Computed values

Calculations on CrMnKTe2 [#131] with r2SCAN+rVV10 yield a heat of formation of -0.7 eV atom⁻¹.